Computed values

compound & method & shortest adsorbate-to-substrate C–Cu bond distance [Å] & shortest adsorbate-to-substrate O–Cu bond distance [Å] & longest O-C bond length in the adsorbate [Å] & length of the longest C-C bond within the adsorbed species [Å] & longest C-F bond length in the adsorbate [Å] \\
\hline
CF₃C(O)CC(CF)O adsorbed on the Cu (111) facet & rev-vdW-DF2 & 1.99 & 2.04 & 1.33 & 1.54 & 1.37 \\